## Mn2SbPb (P-6m2), -1% biaxial strain in the (0001) plane
PET-OMat-S (machine-learned potential) results
strain-induced change in total energy: 0.978 meV per atom
⟨σ∥⟩ (tension positive): -0.691 GPa

## sodium lanthanum titanate (P4/mmm), +1.6% uniaxial strain along [110], other dimensions held
DFT (PBEsol) results
strain-induced change in total energy: 2.627 meV per atom
applied uniaxial stress (σ > 0 for tension): 4.932 GPa

## 8H-carborundum, +1.5% biaxial strain in the (0001) plane, other dimensions held
Tersoff (force field) results
strain-induced change in total energy: 8.564 meV per atom
⟨σ∥⟩ (tension positive): 8.541 GPa

## BiOI, sheet, +1% uniaxial strain along a shortest lattice vector
PET-OMat-S+D3(BJ) (machine-learned potential) results
strain-induced change in total energy: 0.592 meV per atom
uniaxial stress (tension positive): 0.711 N/m

## MoSSe, sheet, +2.4% biaxial strain in its plane
GFN1-xTB (tight binding) results
strain-induced change in total energy: 11.18 meV per atom
mean in-plane stress (σxx + σyy)/2 (negative in compression): 2.254 N/m

## TiPdZn2 (P4/mmm), -0.8% biaxial strain in the (100) plane
MACE-MPA-0 (machine-learned potential) results
strain-induced change in total energy: 0.220 meV per atom
⟨σ∥⟩ (tension positive): -0.273 GPa

## cubic calcium titanium trioxide (Pm3̄m), +1% biaxial strain in the (001) plane
rigid-ion Morse (force field) results
strain-induced change in total energy: 2.132 meV per atom
⟨σ∥⟩ (tension positive): 2.943 GPa

## W-Ti-Al compound WTiAl₁₀ (P312), -3% uniaxial strain along [0001]
PET-OMAD-S (machine-learned potential) results
strain-induced change in total energy: 9.152 meV per atom
applied uniaxial stress (σ > 0 for tension): -6.179 GPa